Compound & Space group & Theory & Density [g/cm³] & Energy above competing phases [meV/atom] \\
\hline
cubic Li₆NBr₂F & Fm3̄m & r2SCAN+D4 & 2.85 & 93 \\